Computed values

SiH3SiH2* on Mo(110) was studied in rev-vdW-DF2, where its q_Bader(ads) equals -0.47 e, its work function change upon adsorption at one adsorbate per 1.12 nm² equals -0.17 eV and its wavenumber of the stiffest harmonic adsorbate mode equals 2168 cm-1. a 180° domain wall on the (100) plane of Pca2_1 ZrO2 (0% a-axis and +3% b-axis strain transverse to the polar axis, tetragonal pattern maintained, polar layers in registry) was studied in r2SCAN+rVV10 (remark: not checked against measurements), where its theoretical energy band gap (of a single domain, on the supercell's k-mesh) equals 4.31 eV, its theoretical energy band gap (with the walls, on the supercell's k-mesh) equals 4.25 eV, its valence band edge relative to the single-domain value equals 0.00 eV and its ΔE_CBM (vs. single domain) equals -0.06 eV.